First-principles data

[PBEsol+D3(BJ)] magnesium telluride (R3m), (0001) in-plane biaxial strain of +1%: computed bandgap energy = 2.41 eV; vs lab value: unstrained MgTe (phase not stated): band gap 3.5 eV (approximate value)
[rev-vdW-DF2] Cu3InSb2 (I4/mmm): near-Fermi-level density of states (DOS, window half-width ≈ 0.2 eV) = 0.394 states/eV per atom